First-principles data

trigonal Mg3Cd2ZnTe6 [P3m1] | MGGAC | effective mass of electrons 0.24 m₀
rhombohedral MgHg3S2Se2 [R3m], -2% (0001) biaxial strain | PBEsol | volume per atom 26 A^3/atom